Calculated properties

- amorphous InGaZnO4 of low density (5.53 g/cm³), O atom (bonded to 2 In and 1 Zn; 2.96 Å from the defect) at an O vacancy with one H 2.5 Å away (charge -1; as H on metal; the missing O was bonded to 4 In; the metals nearest to the vacant site are In at 1.9 Å, In at 2.0 Å, In at 2.5 Å, In at 2.7 Å and Ga at 3.6 Å): HSE06 on r2SCAN geometries (remark: such values missed their lab check; a learned potential made the glass; metals trap two of the electrons, and in HSE06 such forms are almost never as stable as charge +1; includes a lasting rearrangement of the glass) ¹⁷O QCC (C_Q) 5.39 MHz
- step from cyclo[CCH2CH2CCHCH2CHCH]* and O* (initial state) to cyclo[CCCH2CH2CCHCH2CH]* and OH* (final state) on the Ir(100) facet: harmonic transition-state theory on rev-vdW-DF2 (remark: this method missed its lab check on barriers) log10(kf/s⁻¹) at 200 °C, per site at unit coverages 4.1, log10(kf/s⁻¹) at 300 °C, per site at unit coverages 5.8, log10(kf/s⁻¹) at 400 °C, per site at unit coverages 6.9, log₁₀(k_−1/s⁻¹), reverse step, per site with θ = 1 for each reacting adsorbate, T = 300 °C 1.8
- hydroxyl-terminated monoclinic HfO2 (-111) (terminal OH: 2.3 nm⁻², bridging OH: 2.3 nm⁻², H2O: 2.3 nm⁻²), surface Hf atom (bonded to 6 O, and to Br of the adsorbate; 1.9 Å below the adsorbate-free surface's top heavy atom) beside reacted HBr (split into Br (on Hf) and H (on O)), at a coverage of 0.76/nm²: HSE06 ΔSCF on r2SCAN+rVV10 geometries (remark: its lab check passed, but had no case like this; other products may be lower; less sure for a transition metal in a compound) EB(Hf 4f7/2) − EB(substrate Hf 4f7/2) 0.18 eV
- H-covered Si(001)-2×1, reaction Ga(CH3)3(g) + H* → Ga(CH3)2* + CH4(g) (exchange with a surface group; the two bonds swap partners) at a surface Ge atom next to Ge, 2.36 nm² cell: transition-state theory on HSE06-D3(BJ)//r2SCAN+rVV10 with a ωB97M-V cluster correction (remark: not checked against measurements) log10 of the number of barrier crossings per second per free site from the gas at 1 Torr and 400 °C -4.3, log10 of the number of barrier crossings per second per free site from the gas at 1 Torr and 600 °C -3.0, log10 of the number of barrier crossings per second per free site from the gas at 1 Torr and 800 °C -2.1, log10 of the number of barrier crossings per second per free site from the gas at 1 Torr and 1000 °C -1.5, log_10 k(400 °C) for barrier crossing by the adsorbed reactant (k in s⁻¹) 3.3, log_10 k(600 °C) for barrier crossing by the adsorbed reactant (k in s⁻¹) 5.2
- Ti5Si3 (P63/mcm), Be diffusion via vacancies, at a Ti lattice site with a paired Ti vacancy, rich limits bounded by the pure elements or by spontaneously forming vacancies, no competing compounds included: RPBE on r2SCAN geometries (remark: the same calculation in r2SCAN missed its lab check; an upper bound; diffusion in real samples may be far faster) Ea for diffusion, equilibrium cv, Ti-rich 4.94 eV, Ea for diffusion, equilibrium cv, Si-rich 3.74 eV
- SiH4(ads) → SiH3(ads) + H(ads) on Mo(110) at a N(CH3)2 precoverage of 2.7 nm⁻², A = 1.12 nm²: r2SCAN+rVV10//rev-vdW-DF2 (remark: not checked against measurements; an adsorbed state may be short-lived; it may split as it lands) ΔE_rxn (species adsorbed separately) -0.47 eV
- initially bare Ta(110), after adsorbing 19.6 Cl per nm², reaction Cl(g) → Cl(surface), 0.92 nm² cell: r2SCAN+rVV10 (remark: this method missed its lab check; a rebuilt layer, which a real surface needn't reach) mean energy of reaction for building up this coverage from zero -3.64 eV
- amorphous ternary oxide containing gallium and zinc in a mole ratio of 5 to 1, O atom (bonded to 3 Ga; 3.26 Å from the defect) at interstitial H (charge +1; as a hydroxyl; nearest metals Ga at 2.4 Å, Zn at 2.5 Å, Ga at 3.0 Å, Ga at 3.1 Å and Ga at 3.2 Å): LAK on r2SCAN geometries (remark: such values missed their lab check; a learned potential made the glass) ¹⁷O QCC (C_Q) 4.84 MHz
- formation of SiH3* and H* from SiH4* on the Co/Si-terminated CoSi(100) slab with CH2CHCH2 preadsorbed at a surface density of 3.4 nm⁻², A = 1.17 nm²: RPBE//rev-vdW-DF2 (remark: the layer rearranges into a higher form than its reference, and a lower one may exist) reverse activation barrier from the separately adsorbed products 0.22 eV, energy of the activated complex relative to the reactant in the gas phase 0.36 eV
- diamond cubic Si, complex of substitutional Pt and substitutional In (Pt_Si–In_Si), charge 0, spin 1/2, about Cs symmetry, nucleus: In with 3 Si at 2.54 to 2.55 Å and 1 Pt at 2.63 Å, part of the defect, 3.95 Å from the atom with the most spin: r2SCAN on HSE06 geometries integrated spin magnetization in the atom's Voronoi volume 0.011 electrons
- Ge (Fd-3m), C interstitial at the 30° Shockley partial dislocation, Burgers vector 1/6⟨112⟩, line along ⟨110⟩, glide plane (111), core structure: glide set, with its core atoms paired along the line, one defect per 16.1 Å of line: HSE06 on r2SCAN geometries (remark: the same calculation in r2SCAN missed its lab check in Si; an electronic state is unsure) defect–dislocation binding energy at midgap EF, q = -1 at the core and q = 0 in the bulk, positive for attraction 1.69 eV, dislocation binding energy of the defect with charge 0, positive if attractive 1.64 eV
- diffusion of the interstitial O along the Σ5 (310)[001] symmetric tilt grain boundary in fluorite CoSi2: RPBE (remark: not checked against measurements) defect segregation energy, E_seg, from the CoSi2 bulk to the boundary (negative for attraction) -1.52 eV
- clean Al(111), surface Al atom (bonded to 6 Al, and to C of the adsorbate; 0.6 Å above the adsorbate-free surface's top heavy atom) beside reacted GaEt3 (split into C4H10Ga (on Al) and C2H5 (on Al)), at a coverage of 0.91/nm²: r2SCAN+rVV10 (remark: other products may be lower) minimum Al–Al bond length 2.84 Å, length of the longest aluminum–aluminum bond 2.89 Å, Al–C(ads) bond length 2.02 Å
- gaseous Mg(OH)2, name: dihydroxomagnesium: binary-encounter-Bethe (BEB) theory on G0W0 levels//ωB97X-D3(BJ) (remark: this method missed its lab check) maximum of the total ionization cross section σ_ion(E) for electron collisions 6.91 Å²
- gas-phase adduct of W(NH2)F5 with NH3 preceding protonolysis to W(NH2)2F4 and HF, singlet state: r2SCAN-D4//ωB97X-D3(BJ) (remark: not checked against measurements) ΔH_298 with respect to the isolated reactants -61.5 kJ mol⁻¹
- zinc-blende InP (F-43m), N on P's site next to a vacancy of In, charge -2, spin 1/2, about Cs symmetry, nucleus: In with 4 P at 2.55 to 2.58 Å, 2.55 Å from the atom with the most spin: HSE06 hybrid DFT (remark: the isotropic part lacks core polarization) Fermi contact hyperfine parameter a of ¹¹⁵In -99.9 MHz, anisotropic ¹¹⁵In hyperfine interaction constant b (A∥ = a + 2b) -1.80 MHz
- amorphous SiO2 with a surface OH density of 4.1 nm⁻², reaction (O)2Zr(NMe2)2* + H2O → (O)2Zr(NMe2)(OH)* + HNMe2 (co-reactant's ligand exchange; following O-H* + Zr(NMe2)4 → O-Zr(NMe2)3* + HNMe2 and then O-H* + O-Zr(NMe2)3* → (O)2Zr(NMe2)2* + HNMe2; the grafted Zr is bonded to two O and one OH of the surface), simulation cell of area 1.45 nm²: HSE06-D3(BJ)//r2SCAN+rVV10 (remark: r2SCAN+rVV10 missed its lab check on barriers; a barrierless path may exist; one patch of a glass that a learned potential made) reaction barrier with respect to the adsorbed initial state 0.38 eV, saddle-point energy relative to the reactant asymptote -0.38 eV, back-reaction barrier from the surface-bound products 1.27 eV, overall energy barrier including desorption (largest rise from any state to a subsequent one) 1.13 eV
- Al(C2H5)2(acac) adsorbed on Al/Cu-terminated η2-CuAl(001) (axes b < c < a), acac: acetylacetonate: rev-vdW-DF2 change in zero-point energy upon adsorption -0.01 eV, adsorbate net charge from Bader charge analysis -1.68 e, ΔΦ (after minus before adsorption) at one adsorbate per 1.48 nm² -0.21 eV, highest unscaled harmonic adsorbate frequency ω_max 3056 cm^-1
- Mg substituting for one Zr atom at a depth of 1.1 Å in Si-terminated ZrSi2(021), axes c < a < b: rev-vdW-DF2 Mg z-coordinate relative to the top atoms of the clean slab (positive towards vacuum) -0.59 Å, Mg displacement from the ideal lattice site 0.51 Å, Mg–Si nearest-neighbour distance 2.63 Å, q_Bader(Mg) 1.49 e, maximum relaxation distance of any host atom 0.10 Å
- wurtzite ZnO (P63mc), Cu on Zn's site next to a vacancy of O, net spin 0 μB at charge +1 and 1 μB at charge 0: r2SCAN meta-GGA (remark: one charge is never the lowest (negative U); from an extrapolated curve; such values missed their lab check) relaxation energy in charge state 0, from the equilibrium geometry of charge state +1 1.25 eV
- a-InGaZnO (In:Ga:Zn = 1:1:2), Zn atom (bonded to 4 O; 3.30 Å from the defect) at interstitial H (charge -1; as a hydroxyl; nearest metals Zn at 2.4 Å, Zn at 2.5 Å, Zn at 2.6 Å, Zn at 2.7 Å and In at 2.8 Å): r2SCAN meta-GGA (remark: not checked against measurements; a learned potential made the glass; it may ionize in a larger cell; metals trap two of the electrons, and in HSE06 such forms are almost never as stable as charge +1; without the cell's charged background, about 0.2 eV higher per unit of positive charge; with the core hole its sign may differ) Zn 1s binding energy shift in the initial-state approximation, relative to the Zn mean in the pristine film -0.46 eV, initial-state Zn 1s core-level shift (CLS) from the same atom's binding energy in the pristine structure 0.13 eV
- β-phase Si3N4(0001) with surface group densities of 6.0 nm⁻² (NH2) and 6.0 nm⁻² (NH), reaction N-H* + Fe(iPr-amd)2 → N-Fe(iPr-amd)* + HiPr-amd (first ligand exchange; iPr-amd = N,N'-diisopropylacetamidinato), surface supercell of 1.50 nm²: r2SCAN+rVV10 (remark: this method missed its lab check on barriers) energy barrier measured from the adsorbed state 0.59 eV, ΔETS with reactants at infinite separation as reference -0.36 eV, reverse barrier from an intermediate 0.20 eV, overall energy barrier including desorption (largest rise from any state to a later one) 1.24 eV
- bixbyite In2O3 (Ia-3), Al on In's site next to Zn on In's site, charge 0, spin 1/2, on the In site with 6 O at a mean 2.18 Å and the In site with 6 O at a mean 2.19 Å, about C1 symmetry, nucleus: Al with 6 O at 1.91 to 2.02 Å, part of the defect, 1.99 Å from the atom with the most spin: r2SCAN on HSE06 geometries (remark: a lower, rearranged state exists) ²⁷Al CQ 4.25 MHz, integrated spin magnetization in the atom's Voronoi volume -0.009 electrons
- zinc-blende GaP (F-43m), Tc on Ga's site, charge -1, spin 1/2, about C3v symmetry, nucleus: Tc with 4 P at 2.29 to 2.33 Å, part of the defect and with the most spin: DD-PBE0 on HSE06 geometries (remark: transition-metal guests' couplings missed their lab check; the orbital term is left out, and may be large) a_iso for technetium-99 -92.3 MHz, ⁹⁹Tc dipolar hyperfine constant b (A∥ = a + 2b) 100 MHz
- diamond (C), complex of substitutional Al and substitutional Al (Al_C–Al_C), minimum-energy configuration at every charge state: HSE06 hybrid DFT (remark: the pair may not be bound) lowest principal value of the elastic dipole tensor for q = -1, EF = E_VBM (positive = expansive) 37.3 eV, median eigenvalue of Pij for q = -1 and EF = Ev (positive = lattice expansion) 58.1 eV, highest elastic dipole principal value for the defect with charge -1, Fermi level at the top of the valence band (expansion positive) 61.3 eV
- a shorted capacitor of polar (Pca21) Hf0.5Zr0.5O2 (001) between Mo(110) electrodes, 8 cation planes thick, ordered alloy, bcc Mo strained to fit the film, abrupt single-domain model, polarization counted from cubic fluorite, with Ti in place of the metal of the electrode's first plane at its top interface, at the bottom electrode: PBEsol with a finer k-mesh on r2SCAN+rVV10 geometries (remark: the same calculation in r2SCAN+rVV10 missed its lab check; a band edge is near the Fermi level in r2SCAN+rVV10, so carriers may spill into the film; electrons in the film probably pin an interface's barrier; includes any change in the interface's bonding) change in electron barrier height on polarisation reversal (pointing away from the electrode minus towards it) -0.16 eV
- ZrSiO4 (I41/amd), interstitial Au: G₀W₀@r2SCAN + r2SCAN relaxation energies (remark: a lower state may be missing; spin-orbit coupling matters here, and is left out; less sure for a partly filled d or f shell; the carriers may be the host's own; an unsure finite-size correction; the host's gap may be too narrow; not converged with the cell's size; not checked against measurements) (2+/3+) defect level above the top of the valence band 1.18 eV
- wurtzite AlN (P63mc), Pd on Al's site, net spin 3 μB at charge 0 and 2 μB at charge -1: HISS (remark: such barriers missed their lab check, and real ones can be far lower) classical thermal barrier for hole capture from the 1D configuration-coordinate model, starting charge state -1 2.43 eV, Marcus barrier for valence-band hole capture by the -1 charge state 1.91 eV
- GeTe (R3m), polar rhombohedral structure, in uniaxial strain normal to (0001), lateral lattice held: HSE06 on r2SCAN geometries (remark: not checked against measurements; a rough estimate, from a coarse k-mesh; the functionals may not fail in the same way) theoretical strength in uniaxial strain estimated at the r2SCAN peak-stress strain 2.05 GPa
- gas-phase ligand exchange Cu(P(CH3)3)(acac) + AlCl3 → Cu(P(CH3)3)Cl + Al(acac)Cl2, acac: acetylacetonate: PBE0-D3(BJ)//ωB97X-D3(BJ) (remark: not checked against measurements; a lower saddle may exist) activation enthalpy at 298 K relative to the separated reactants on the singlet surface -167.6 kJ mol⁻¹
- second intermediate in the aqueous cleavage of the Zr-O bond of Zr(OSiH3)2(OH)-OSiH3 (a cluster model of a silicate of Zr) by H3PO4, 3 further explicit waters, etchant at 1 mol/L, a path on which the metal first binds the new group; at this point: with the bond whole and a new group other than water on the metal: ωB97M-V/SMD//B3LYP-D4 WBI of the Zr–O bond to the leaving group 0.31, partial charge on the central Zr from IAO population analysis 1.76 e, IAO charge on the leaving O -0.86 e
- RuAl (Pm-3m), Br interstitial (Br_i), p(HBr) = p(H2) = 1 bar, assuming no compound formation: r2SCAN+rVV10 on rescaled r2SCAN geometries (remark: not checked against measurements; the small cell strains the interstitial, raising its energy) base-10 logarithm of the solid solubility of bromine at 100 °C in atoms per matrix atom -105.5, base-10 logarithm of the solid solubility of bromine at 400 °C in atoms per matrix atom -60.9, base-10 logarithm of the solid solubility of bromine at 800 °C in atoms per matrix atom -40.2